{"formula": "amorphous In-Ga-Zn oxide (In:Ga:Zn = 1:1:4)", "case": "Zn atom (neighbours O at 1.91, 1.95, 1.97 and 2.06 Å; H at 1.76 Å; nearest metal Ga at 3.08 Å; 1.76 Å from the defect) at interstitial H (charge 0; as H on metal; nearest metals Zn at 1.7 Å, Zn at 1.8 Å, Ga at 3.1 Å, Ga at 3.2 Å and Zn at 3.7 Å)", "xc": "LAK on r2SCAN geometries", "remark": "a learned potential made the glass; the structure isn't a minimum in HSE06; the isotropic part lacks core polarization; this form is never the stable one in HSE06", "⁶⁷Zn Fermi contact coupling constant [MHz]": -61.4, "principal ⁶⁷Zn hyperfine coupling constant of smallest magnitude [MHz]": -49.0, "intermediate-magnitude principal value of the ⁶⁷Zn hyperfine tensor [MHz]": -52.0, "largest-magnitude principal component of the zinc-67 hyperfine interaction [MHz]": -83.2}
{"formula": "amorphous InGaZnO_x (In/Ga/Zn molar ratio 2/2/1)", "case": "Zn atom (neighbours O at 1.94, 1.97, 1.98 and 2.00 Å; nearest metal Zn at 2.94 Å; 2.9 Å from the defect) at interstitial H (charge 0; as H on metal; nearest metals Zn at 2.0 Å, Zn at 2.1 Å, Ga at 2.8 Å, Zn at 2.9 Å and Ga at 3.0 Å)", "xc": "LAK on r2SCAN geometries", "remark": "a learned potential made the glass; the isotropic part lacks core polarization; this form is never the stable one in HSE06", "⁶⁷Zn Fermi contact coupling constant [MHz]": -5.2, "principal ⁶⁷Zn hyperfine coupling constant of smallest magnitude [MHz]": -5.0, "intermediate-magnitude principal value of the ⁶⁷Zn hyperfine tensor [MHz]": -5.3, "largest-magnitude principal component of the zinc-67 hyperfine interaction [MHz]": -5.4}
{"formula": "amorphous Ga-Zn oxide (Ga:Zn = 1:1)", "case": "Zn atom (neighbours O at 1.96, 1.97, 1.98 and 2.01 Å; nearest metal Zn at 2.75 Å; 4.77 Å from the defect) at an O vacancy (charge +1; the missing O was bonded to 2 Ga and 2 Zn; nearest metals Ga at 1.8 Å, Ga at 1.8 Å, Zn at 2.3 Å, Zn at 2.4 Å and Zn at 3.5 Å)", "xc": "r2SCAN", "remark": "not checked against measurements; a learned potential made the glass; the isotropic part lacks core polarization; this form is never the stable one in HSE06", "⁶⁷Zn Fermi contact coupling constant [MHz]": 12.2, "principal ⁶⁷Zn hyperfine coupling constant of smallest magnitude [MHz]": 11.5, "intermediate-magnitude principal value of the ⁶⁷Zn hyperfine tensor [MHz]": 11.8, "largest-magnitude principal component of the zinc-67 hyperfine interaction [MHz]": 13.3}
{"formula": "amorphous InGaZnO4 (cooled at 270 K/ps)", "case": "Zn atom (neighbours O at 1.96, 2.02, 2.08 and 2.10 Å; H at 1.97 Å; nearest metal Ga at 3.26 Å; 1.97 Å from the defect) at interstitial H (charge 0; as H on metal; nearest metals Zn at 1.8 Å, Zn at 2.0 Å, In at 2.3 Å, Ga at 2.7 Å and Ga at 3.1 Å)", "xc": "LAK on r2SCAN geometries", "remark": "a learned potential made the glass; the isotropic part lacks core polarization; this form is never the stable one in HSE06", "⁶⁷Zn Fermi contact coupling constant [MHz]": -10.2, "principal ⁶⁷Zn hyperfine coupling constant of smallest magnitude [MHz]": -2.7, "intermediate-magnitude principal value of the ⁶⁷Zn hyperfine tensor [MHz]": -11.9, "largest-magnitude principal component of the zinc-67 hyperfine interaction [MHz]": -16.1}
{"formula": "amorphous InGaZnO_x (In/Ga/Zn molar ratio 1/3/2)", "case": "Zn atom (neighbours O at 1.89, 1.92 and 2.09 Å; nearest metal Ga at 2.92 Å; 2.3 Å from the defect) at an O vacancy (charge +1; the missing O was bonded to 2 In and 2 Zn; nearest metals In at 1.9 Å, In at 2.3 Å, Zn at 2.3 Å, Zn at 2.4 Å and Zn at 3.4 Å)", "xc": "r2SCAN", "remark": "not checked against measurements; a learned potential made the glass; the isotropic part lacks core polarization; this form is never the stable one in HSE06", "⁶⁷Zn Fermi contact coupling constant [MHz]": 74.6, "principal ⁶⁷Zn hyperfine coupling constant of smallest magnitude [MHz]": 70.4, "intermediate-magnitude principal value of the ⁶⁷Zn hyperfine tensor [MHz]": 72.5, "largest-magnitude principal component of the zinc-67 hyperfine interaction [MHz]": 80.9}
{"formula": "amorphous InGaZnO_x (In/Ga/Zn molar ratio 1/3/6)", "case": "Zn atom (neighbours O at 1.95, 1.97, 1.99 and 2.05 Å; nearest metal Zn at 3.03 Å; 4.53 Å from the defect) at an O vacancy (charge +1; the missing O was bonded to 2 Ga and 2 Zn; nearest metals Ga at 1.8 Å, Zn at 1.9 Å, Ga at 2.4 Å, Zn at 2.4 Å and Ga at 3.5 Å)", "xc": "r2SCAN", "remark": "not checked against measurements; a learned potential made the glass; the isotropic part lacks core polarization; this form is never the stable one in HSE06", "⁶⁷Zn Fermi contact coupling constant [MHz]": 7.8, "principal ⁶⁷Zn hyperfine coupling constant of smallest magnitude [MHz]": 7.1, "intermediate-magnitude principal value of the ⁶⁷Zn hyperfine tensor [MHz]": 7.6, "largest-magnitude principal component of the zinc-67 hyperfine interaction [MHz]": 8.7}
{"formula": "amorphous InGaZnO_x (In/Ga/Zn molar ratio 2/1/2)", "case": "Zn atom (neighbours O at 1.89, 1.91 and 1.98 Å; nearest metal Ga at 2.88 Å; 1.9 Å from the defect) at an O vacancy (charge +1; the missing O was bonded to 1 In, 1 Ga and 1 Zn; nearest metals Ga at 1.7 Å, Zn at 1.9 Å, In at 2.1 Å, Zn at 3.3 Å and In at 3.4 Å)", "xc": "HSE06 on r2SCAN geometries", "remark": "not checked against measurements; a learned potential made the glass; the isotropic part lacks core polarization; this form is never the stable one in HSE06", "⁶⁷Zn Fermi contact coupling constant [MHz]": 103, "principal ⁶⁷Zn hyperfine coupling constant of smallest magnitude [MHz]": 92.0, "intermediate-magnitude principal value of the ⁶⁷Zn hyperfine tensor [MHz]": 98.0, "largest-magnitude principal component of the zinc-67 hyperfine interaction [MHz]": 120}
{"formula": "Ga-Zn-O in the amorphous phase (Ga:Zn at. ratio 1:2)", "case": "Zn atom (neighbours O at 1.93, 1.94, 1.96 and 1.97 Å; nearest metal Zn at 2.78 Å; 4.0 Å from the defect) at an O vacancy (charge +1; the missing O was bonded to 1 Ga and 3 Zn; nearest metals Zn at 2.0 Å, Zn at 2.1 Å, Zn at 2.3 Å, Zn at 3.0 Å and Ga at 3.0 Å)", "xc": "HSE06 on r2SCAN geometries", "remark": "not checked against measurements; a learned potential made the glass; the isotropic part lacks core polarization; this form is never the stable one in HSE06", "⁶⁷Zn Fermi contact coupling constant [MHz]": -8.5, "principal ⁶⁷Zn hyperfine coupling constant of smallest magnitude [MHz]": -8.1, "intermediate-magnitude principal value of the ⁶⁷Zn hyperfine tensor [MHz]": -8.4, "largest-magnitude principal component of the zinc-67 hyperfine interaction [MHz]": -9.0}
{"formula": "amorphous InGaZnO_x (In/Ga/Zn molar ratio 5/1/3)", "case": "Zn atom (neighbours O at 1.91, 1.96 and 1.96 Å; nearest metal Ga at 2.84 Å; 1.73 Å from the defect) at an O vacancy (charge +1; the missing O was bonded to 1 In, 1 Ga and 1 Zn; nearest metals Ga at 1.6 Å, Zn at 1.7 Å, In at 2.3 Å, Zn at 3.4 Å and In at 3.5 Å)", "xc": "r2SCAN", "remark": "not checked against measurements; a learned potential made the glass; it may ionize in a larger cell; the isotropic part lacks core polarization; this form is never the stable one in HSE06", "⁶⁷Zn Fermi contact coupling constant [MHz]": 118, "principal ⁶⁷Zn hyperfine coupling constant of smallest magnitude [MHz]": 107, "intermediate-magnitude principal value of the ⁶⁷Zn hyperfine tensor [MHz]": 111, "largest-magnitude principal component of the zinc-67 hyperfine interaction [MHz]": 135}
{"formula": "amorphous InGaZnO_x (In/Ga/Zn molar ratio 1/1/2)", "case": "Zn atom (neighbours O at 1.87, 1.96 and 1.99 Å; nearest metal Zn at 2.73 Å; 4.22 Å from the defect) at an O vacancy holding one H (charge 0; as H on metal; the missing O was bonded to 1 Ga and 2 Zn; nearest metals Ga at 1.8 Å, Zn at 2.1 Å, Zn at 2.7 Å, Zn at 2.8 Å and Zn at 3.7 Å)", "xc": "LAK on r2SCAN geometries", "remark": "not checked against measurements; a learned potential made the glass; it may ionize in a larger cell; the isotropic part lacks core polarization; this form is never the stable one in HSE06", "⁶⁷Zn Fermi contact coupling constant [MHz]": 108, "principal ⁶⁷Zn hyperfine coupling constant of smallest magnitude [MHz]": 99.0, "intermediate-magnitude principal value of the ⁶⁷Zn hyperfine tensor [MHz]": 103, "largest-magnitude principal component of the zinc-67 hyperfine interaction [MHz]": 122}
{"formula": "amorphous InGaZnO_x (In/Ga/Zn molar ratio 2/1/1)", "case": "Zn atom (neighbours O at 1.92, 1.94 and 2.04 Å; nearest metal Ga at 2.62 Å; 4.61 Å from the defect) at an O vacancy holding one H (charge 0; as H on metal; the missing O was bonded to 3 In and 1 Ga; nearest metals In at 1.8 Å, In at 2.4 Å, Ga at 2.5 Å, In at 3.5 Å and In at 3.6 Å)", "xc": "LAK on r2SCAN geometries", "remark": "not checked against measurements; a learned potential made the glass; the isotropic part lacks core polarization; this form is never the stable one in HSE06", "⁶⁷Zn Fermi contact coupling constant [MHz]": 262, "principal ⁶⁷Zn hyperfine coupling constant of smallest magnitude [MHz]": 247, "intermediate-magnitude principal value of the ⁶⁷Zn hyperfine tensor [MHz]": 251, "largest-magnitude principal component of the zinc-67 hyperfine interaction [MHz]": 289}
{"formula": "Ga-Zn-O in the amorphous phase (Ga:Zn at. ratio 1:5)", "case": "Zn atom (neighbours O at 1.90, 1.96 and 2.06 Å; nearest metal Zn at 2.65 Å; 1.83 Å from the defect) with the most spin in its sphere at an O vacancy (charge +1; the missing O was bonded to 4 Zn; nearest metals Zn at 1.8 Å, Zn at 1.9 Å, Zn at 2.0 Å, Zn at 2.4 Å and Zn at 3.1 Å)", "xc": "LAK on r2SCAN geometries", "remark": "not checked against measurements; a learned potential made the glass; the isotropic part lacks core polarization; this form is never the stable one in HSE06", "⁶⁷Zn Fermi contact coupling constant [MHz]": 281, "principal ⁶⁷Zn hyperfine coupling constant of smallest magnitude [MHz]": 266, "intermediate-magnitude principal value of the ⁶⁷Zn hyperfine tensor [MHz]": 271, "largest-magnitude principal component of the zinc-67 hyperfine interaction [MHz]": 304}
{"formula": "amorphous InGaZnO_x (In/Ga/Zn molar ratio 4/2/3)", "case": "Zn atom (neighbours O at 1.88, 1.90 and 1.98 Å; H at 1.75 Å; nearest metal Ga at 2.98 Å; 1.75 Å from the defect) at an O vacancy holding one H (charge 0; as H on metal; the missing O was bonded to 2 In and 1 Zn; nearest metals In at 1.8 Å, Zn at 2.0 Å, In at 2.2 Å, In at 3.5 Å and Ga at 3.5 Å)", "xc": "r2SCAN", "remark": "not checked against measurements; a learned potential made the glass; it may ionize in a larger cell; the isotropic part lacks core polarization; this form is never the stable one in HSE06", "⁶⁷Zn Fermi contact coupling constant [MHz]": 20.1, "principal ⁶⁷Zn hyperfine coupling constant of smallest magnitude [MHz]": 12.2, "intermediate-magnitude principal value of the ⁶⁷Zn hyperfine tensor [MHz]": 14.5, "largest-magnitude principal component of the zinc-67 hyperfine interaction [MHz]": 33.6}
{"formula": "amorphous In-Zn oxide (In:Zn = 1:1)", "case": "Zn atom (neighbours O at 1.97, 2.02 and 2.03 Å; nearest metal Zn at 2.79 Å; 1.73 Å from the defect) with the most spin in its sphere at an O vacancy (charge +1; the missing O was bonded to 1 In and 2 Zn; nearest metals Zn at 1.7 Å, Zn at 2.0 Å, In at 2.4 Å, In at 3.4 Å and Zn at 3.6 Å)", "xc": "LAK on r2SCAN geometries", "remark": "not checked against measurements; a learned potential made the glass; the structure isn't a minimum in HSE06; it may ionize in a larger cell; the isotropic part lacks core polarization; this form is never the stable one in HSE06", "⁶⁷Zn Fermi contact coupling constant [MHz]": 382, "principal ⁶⁷Zn hyperfine coupling constant of smallest magnitude [MHz]": 371, "intermediate-magnitude principal value of the ⁶⁷Zn hyperfine tensor [MHz]": 371, "largest-magnitude principal component of the zinc-67 hyperfine interaction [MHz]": 403}
{"formula": "In-Zn-O in the amorphous phase (In:Zn at. ratio 1:3)", "case": "Zn atom (neighbours O at 1.89, 1.98, 2.03 and 2.06 Å; H at 1.98 Å; nearest metal Zn at 2.95 Å; 1.98 Å from the defect) at interstitial H (charge 0; as H on metal; nearest metals Zn at 1.8 Å, Zn at 2.0 Å, In at 2.3 Å, In at 3.0 Å and Zn at 3.1 Å)", "xc": "r2SCAN", "remark": "a learned potential made the glass; the structure isn't a minimum in HSE06; the isotropic part lacks core polarization; this form is never the stable one in HSE06", "⁶⁷Zn Fermi contact coupling constant [MHz]": -33.5, "principal ⁶⁷Zn hyperfine coupling constant of smallest magnitude [MHz]": -26.2, "intermediate-magnitude principal value of the ⁶⁷Zn hyperfine tensor [MHz]": -34.2, "largest-magnitude principal component of the zinc-67 hyperfine interaction [MHz]": -39.9}
{"formula": "amorphous In-Zn oxide (In:Zn = 2:1)", "case": "Zn atom (neighbours O at 1.97, 1.97, 1.98, 2.17 and 2.27 Å; nearest metal Zn at 2.99 Å; 2.39 Å from the defect) at interstitial H (charge 0; as H on metal; nearest metals Zn at 1.7 Å, Zn at 2.4 Å, In at 2.8 Å, In at 3.1 Å and Zn at 3.2 Å)", "xc": "r2SCAN", "remark": "a learned potential made the glass; the structure isn't a minimum in HSE06; the isotropic part lacks core polarization; this form is never the stable one in HSE06", "⁶⁷Zn Fermi contact coupling constant [MHz]": -12.5, "principal ⁶⁷Zn hyperfine coupling constant of smallest magnitude [MHz]": -11.6, "intermediate-magnitude principal value of the ⁶⁷Zn hyperfine tensor [MHz]": -12.8, "largest-magnitude principal component of the zinc-67 hyperfine interaction [MHz]": -13.2}
{"formula": "amorphous InGaZnO_x (In/Ga/Zn molar ratio 1/2/1)", "case": "Zn atom (neighbours O at 1.93, 1.93 and 2.08 Å; nearest metal Ga at 2.81 Å; 2.14 Å from the defect) at an O vacancy holding one H (charge 0; as H on metal; the missing O was bonded to 2 Ga and 1 Zn; nearest metals Ga at 1.6 Å, Zn at 2.1 Å, Ga at 2.3 Å, Ga at 3.1 Å and Zn at 3.1 Å)", "xc": "LAK on r2SCAN geometries", "remark": "not checked against measurements; a learned potential made the glass; the isotropic part lacks core polarization; this form is never the stable one in HSE06", "⁶⁷Zn Fermi contact coupling constant [MHz]": 216, "principal ⁶⁷Zn hyperfine coupling constant of smallest magnitude [MHz]": 204, "intermediate-magnitude principal value of the ⁶⁷Zn hyperfine tensor [MHz]": 208, "largest-magnitude principal component of the zinc-67 hyperfine interaction [MHz]": 237}
{"formula": "In-Zn-O in the amorphous phase (In:Zn at. ratio 1:5)", "case": "Zn atom (neighbours O at 1.97, 2.00 and 2.11 Å; nearest metal Zn at 2.48 Å; 1.69 Å from the defect) at an O vacancy (charge +1; the missing O was bonded to 1 In and 3 Zn; nearest metals Zn at 1.7 Å, Zn at 2.3 Å, Zn at 2.4 Å, In at 2.6 Å and Zn at 3.3 Å)", "xc": "LAK on r2SCAN geometries", "remark": "not checked against measurements; a learned potential made the glass; the isotropic part lacks core polarization; this form is never the stable one in HSE06", "⁶⁷Zn Fermi contact coupling constant [MHz]": 259, "principal ⁶⁷Zn hyperfine coupling constant of smallest magnitude [MHz]": 248, "intermediate-magnitude principal value of the ⁶⁷Zn hyperfine tensor [MHz]": 255, "largest-magnitude principal component of the zinc-67 hyperfine interaction [MHz]": 274}
{"formula": "amorphous InGaZnO_x (In/Ga/Zn molar ratio 2/1/3)", "case": "Zn atom (neighbours O at 1.87, 1.98, 1.98 and 2.06 Å; nearest metal Zn at 2.60 Å; 4.36 Å from the defect) at interstitial H (charge 0; as H on metal; nearest metals Zn at 1.7 Å, Zn at 1.8 Å, Zn at 2.1 Å, Zn at 3.5 Å and Ga at 3.5 Å)", "xc": "r2SCAN", "remark": "a learned potential made the glass; the structure isn't a minimum in HSE06; the isotropic part lacks core polarization; this form is never the stable one in HSE06", "⁶⁷Zn Fermi contact coupling constant [MHz]": -31.4, "principal ⁶⁷Zn hyperfine coupling constant of smallest magnitude [MHz]": -26.2, "intermediate-magnitude principal value of the ⁶⁷Zn hyperfine tensor [MHz]": -27.3, "largest-magnitude principal component of the zinc-67 hyperfine interaction [MHz]": -40.7}
{"formula": "Ga-Zn-O in the amorphous phase (Ga:Zn at. ratio 2:1)", "case": "Zn atom (neighbours O at 1.88, 1.90, 2.03 and 2.07 Å; nearest metal Zn at 2.86 Å; 2.54 Å from the defect) at an O vacancy (charge +1; the missing O was bonded to 2 Ga and 2 Zn; nearest metals Ga at 1.8 Å, Zn at 2.1 Å, Ga at 2.4 Å, Zn at 2.5 Å and Ga at 3.4 Å)", "xc": "HSE06 on r2SCAN geometries", "remark": "not checked against measurements; a learned potential made the glass; the isotropic part lacks core polarization; this form is never the stable one in HSE06", "⁶⁷Zn Fermi contact coupling constant [MHz]": -7.1, "principal ⁶⁷Zn hyperfine coupling constant of smallest magnitude [MHz]": -6.3, "intermediate-magnitude principal value of the ⁶⁷Zn hyperfine tensor [MHz]": -6.9, "largest-magnitude principal component of the zinc-67 hyperfine interaction [MHz]": -8.2}